Formula	Space group	System	Functional	Result
WMoSi4C6	P3m1	Bi substituting for Si (site 1 of 4), 1 in 16	DFT (r2SCAN)	lattice constant a 3.117 Å; lattice constant c 16.35 Å; mean distance from the doped site to its 4 nearest neighbours 2.206 Å; change in volume per atom 2.451 %
chalcopyrite AgInS2	I-42d	Na substituting for In, 1 in 8	DFT (r2SCAN)	lattice constant a 5.834 Å; lattice constant c 11.60 Å; mean distance from the doped site to its 4 nearest neighbours 2.662 Å; change in volume per atom 0.186 %
Fe$_3$B$_4$	Immm	sulfur substituting for boron (9-fold site), 1 in 20	DFT (r2SCAN)	lattice constant a 2.967 Å; lattice constant b 2.975 Å; lattice constant c 12.75 Å; mean distance from the doped site to its 2 nearest neighbours 1.956 Å; change in volume per atom 3.811 %
MgCdHg2Te4	R3m	-	DFT (r2SCAN)	lattice constant a 4.633 Å; lattice constant c 45.19 Å
PtIn$_2$	Fm-3m	tantalum substituting for indium, 12.5% Ta	DFT (r2SCAN)	lattice constant a 6.377 Å; mean distance from the doped site to its 4 nearest neighbours 2.615 Å; change in volume per atom -1.281 %
Rb4IrO4	C2/m	-	DFT (r2SCAN)	lattice constant a 9.690 Å; lattice constant b 6.520 Å; lattice constant c 6.382 Å
Ca$_8$As$_5$S	I-4	-	DFT (r2SCAN)	lattice constant a 8.851 Å; lattice constant c 8.912 Å
K$_2$BC$_3$N$_3$	Fdd2	-	hybrid DFT (HSE06)	lattice constant a 10.82 Å; lattice constant b 13.49 Å; lattice constant c 9.029 Å